First-principles data

Crystal & System & Functional & Theoretical largest eigenvalue gap in the neighborhood of the Fermi level [eV] & Theoretical energy of the lowest unoccupied state relative to the highest occupied state [eV] \\
\hline
Sc2Se3 (scandium selenide) & 2D slab & DFT-r2SCAN & 1.847 & 1.847 \\